1. LaPd [Cmcm]: DFT-r2SCAN E_f -0.84 eV/atom [experiment: formation enthalpy -150 kJ/mol (298 K, high temperature calorimetry)]
2. Sm4Mn3Sb2O6 [I4/mmm]: DFT-r2SCAN E_f -2.49 eV/atom
3. K2HgF4 [I4/mmm]: r2SCAN+rVV10 E_f -2.38 eV/atom
4. Cs2LiScI6 [P-3m1]: r2SCAN+rVV10 E_f -1.61 eV/atom
5. Os2AlSi [Fm-3m]: DFT-PBEsol E_f -0.41 eV/atom
6. RbBS8 [C2]: r2SCAN+rVV10 E_f -0.39 eV/atom
7. Cu3Al [I4/mmm]: DFT-r2SCAN E_f -0.20 eV/atom [experiment: Cu3Al (phase not stated): formation enthalpy -16.8 kcal/mol (298 K)]
8. HfZrN [R3m]: DFT-PBE E_f -1.15 eV/atom
9. Cs3(CO3)F [R-3c]: DFT-r2SCAN E_f -2.11 eV/atom
10. MgRuAl2 [P4/mmm]: DFT-r2SCAN E_f -0.42 eV/atom
11. NiCr2Se2S2 [C2/m]: DFT-r2SCAN E_f -0.77 eV/atom
12. BaPd2P2 [I4/mmm]: r2SCAN+rVV10 E_f -0.84 eV/atom